Calculated properties

crystal; space group; method; formation energy per atom [eV atom⁻¹]; lab value
AlS; P63/mmc; rev-vdW-DF2; -1.0; -
Hf4BN3; R-3m, No. 166; r2SCAN; -1.6; -
CrThN2; Pmmn; r2SCAN; -1.3; -
Y4Ir3Ge; Amm2; r2SCAN; -0.9; -
mercuric oxide (HgO); P3221, No. 154; HSE06+D3; -0.3; formation enthalpy = -89.54 kJ/mol (red hexagonal)
PrY3S6; P21/m, No. 11; r2SCAN+rVV10; -2.4; -
Li4F3; R-3m; r2SCAN+rVV10; -2.7; -
TaZn2Ga; P4/mmm, No. 123; r2SCAN; -0.2; -
Sr2GaNbO6; I4/m, No. 87; r2SCAN; -3.0; -
B2 DyCd; -; r2SCAN; -0.4; -
Y3HfAs4; Cmmm; r2SCAN; -1.6; -
lanthanum indate (LaInO3); P63cm, No. 185; r2SCAN; -2.8; -
BaY2MgO5; Immm, No. 71; HSE06; -3.2; -
Ba4SnS5; I4/m, No. 87; r2SCAN+rVV10; -2.0; -
chromatite (calcium chromate); -; r2SCAN+U; -2.5; formation enthalpy = -1379 kJ/mol (tetragonal)
SrDy3Mn4Si4; P4mm; r2SCAN; -0.6; -
Pb7SiO16; Immm, No. 71; r2SCAN; -1.1; -
Cd4ZnO5; I-4, No. 82; r2SCAN; -1.3; -
GaSiP; R3m, No. 160; r2SCAN; -0.3; -
nitronium tetranitratoaurate (Au(NO2)(NO3)4); P21/c, No. 14; r2SCANh; -0.1; -
RaSrCu2O4; P4/mmm; r2SCAN+U; -1.8; -
β-Ga2O3; C2/m; HSE06; -2.0; formation enthalpy = -1089.1 kJ/mol (monoclinic, 298 K)
LaMg5Ir2; Immm, No. 71; r2SCAN; -0.4; -
Ag2TcCl6; R-3; r2SCAN+rVV10; -0.9; -
Ti2SnO6; P42/mnm, No. 136; r2SCAN; -2.8; -
zircon-type ScVO4; I41/amd; HSE06+D3; -3.0; -
SrNiGe2; Cmcm, No. 63; r2SCAN; -0.6; -
NaAg3Al2; P6/mmm; r2SCAN; -0.1; -
VIrBe4; F-43m, No. 216; r2SCAN; -0.5; -
YCo4B; P6/mmm; r2SCAN; -0.2; -
VPd6Al; Fm-3m, No. 225; r2SCAN; -0.4; -
Rh3Al4; R-3m, No. 166; r2SCAN+D4; -1.0; -